Calculated properties

Crystal  Symmetry  Theory  net magnetization [Bohr magnetons per atom]
Rb2SnO3  Cmcm  r²SCAN+rVV10  0.0